Within RPBE//rev-vdW-DF2, the reaction Ru(acac)3(g) + 11/6 Al(CH3)3(g) → Ru(s) + 11/6 Al(acac)(CH3)2(g) + 2/3 CH3CHO(g) + 11/4 C2H4(g) + 5/6 CO2(g) (acac: acetylacetonate) (remark: this method missed its lab check, putting depositions too far uphill) is found to have an electronic reaction energy of -3.06 eV, a reaction free energy with each gas at 1 bar (200 °C) of -5.46 eV, a reaction free energy with each gas at 1 bar (300 °C) of -5.92 eV and a reaction free energy with each gas at 1 bar (400 °C) of -6.38 eV.

Within rev-vdW-DF2, the reaction of WF<sub>6</sub>(g) with 3 H<sub>2</sub>O(g) to give W(s), 3/2 O<sub>2</sub>(g) and 6 HF(g) (remark: this method missed its lab check, putting depositions too far uphill) is found to have an electronic reaction energy of 10.03 eV, a reaction free energy with each gas at 1 bar (200 °C) of 7.52 eV, a reaction free energy with each gas at 1 bar (300 °C) of 7.04 eV and a reaction free energy with each gas at 1 bar (400 °C) of 6.55 eV.

Within rev-vdW-DF2, the reaction Ni(CH2CHCH2)Cp(g) → Ni(s) + CpH(g) + 1/2 CH2CHCHCH2(g) + 1/2 C2H2(g) (remark: this method missed its lab check, putting depositions too far uphill) is found to have an electronic reaction energy of 0.83 eV, a reaction free energy with each gas at 1 bar (200 °C) of 0.00 eV, a reaction free energy with each gas at 1 bar (300 °C) of -0.17 eV and a reaction free energy with each gas at 1 bar (400 °C) of -0.32 eV.

the reaction Cu(hfac)2(g) + 4 [AlH(CH3)2]2(g) → CuAl2(s) + 2 AlH2(hfac)(g) + 4 Al(CH3)3(g) + 4 CH4(g) (hfac: hexafluoroacetylacetonate) was studied in r2SCAN+rVV10//rev-vdW-DF2 (remark: this method missed its lab check, putting depositions too far uphill), where its electronic reaction energy equals -3.18 eV, its reaction free energy with each gas at 1 bar (200 °C) equals -6.43 eV, its reaction free energy with each gas at 1 bar (300 °C) equals -7.11 eV and its reaction free energy with each gas at 1 bar (400 °C) equals -7.77 eV.

the reaction 1/2 [Cu(iPr-amd)]2(g) + 1/2 N2O(g) → Cu(s) + CH3CH(CH3)NC(CH3)NC(CH3)CH3(g) + 1/2 N2(g) + 1/2 H2O(g) (iPr-amd: N,N'-diisopropylacetamidinate) was studied in r2SCAN+rVV10//rev-vdW-DF2 (remark: this method missed its lab check, putting depositions too far uphill), where its electronic reaction energy equals -0.93 eV, its reaction free energy with each gas at 1 bar (200 °C) equals -1.96 eV, its reaction free energy with each gas at 1 bar (300 °C) equals -2.15 eV and its reaction free energy with each gas at 1 bar (400 °C) equals -2.35 eV.

the reaction Co(Me-amd)2(g) + 8 H2O(g) → Co(s) + 4 CO2(g) + 4 HCN(g) + 15 H2(g) (Me-amd: N,N'-dimethylacetamidinate) was studied in r2SCAN+rVV10//rev-vdW-DF2 (remark: this method missed its lab check, putting depositions too far uphill), where its electronic reaction energy equals 11.80 eV, its reaction free energy with each gas at 1 bar (200 °C) equals 0.64 eV, its reaction free energy with each gas at 1 bar (300 °C) equals -1.04 eV and its reaction free energy with each gas at 1 bar (400 °C) equals -2.76 eV.

the reaction Zr(CH3O)(MeCp)2(CH3)(g) + 2 [AlCl3]2(g) + 5/2 H2(g) → ZrAl3(s) + Al(CH3)Cl2(g) + 2 cyclo[C(CH2)CHCHCHCH](g) + CO(g) + 10 HCl(g) was studied in rev-vdW-DF2 (remark: this method missed its lab check, putting depositions too far uphill), where its electronic reaction energy equals 18.27 eV, its reaction free energy with each gas at 1 bar (200 °C) equals 11.54 eV, its reaction free energy with each gas at 1 bar (300 °C) equals 10.30 eV and its reaction free energy with each gas at 1 bar (400 °C) equals 9.07 eV.

Within optB88-vdW//rev-vdW-DF2, the reaction TiCpCl3(g) + 4 SiH2Cl2(g) → TiSi2(s) + CpH(g) + 2 SiCl2(g) + 7 HCl(g) (remark: this method missed its lab check, putting depositions too far uphill) is found to have an electronic reaction energy of 9.46 eV, a reaction free energy with each gas at 1 bar (200 °C) of 6.08 eV, a reaction free energy with each gas at 1 bar (300 °C) of 5.42 eV and a reaction free energy with each gas at 1 bar (400 °C) of 4.76 eV.